First-principles data

bare AlN(10-10) surface, ordered monolayer of the phosphonic acid C6H6F9O3P (R-PO(OH)2 → RPO3H* + H*, R = 1H,1H,2H,2H-perfluorohexyl, H* on a surface anion), 2.59 molecules per nm², 2 per cell; rev-vdW-DF2 (remark: this kind of calculation missed its lab check; such changes were mostly too negative; protons moved, so the layer isn't quite the equation's product); Φ_coated − Φ_uncoated (step in E_vac at zero band bending): 2.17 eV